Simulation summary

Al3GaAsSb3 (Amm2, no. 38)
functional: rev-vdW-DF2
shear modulus (Hill average): 29.36 GPa
Young's modulus (Hill average): 73.89 GPa
Poisson's ratio (Hill average): 0.259
Vickers hardness (empirical estimate): 4.433 GPa
longitudinal speed of sound in a polycrystal: 4.581 km/s
transverse speed of sound in a polycrystal: 2.614 km/s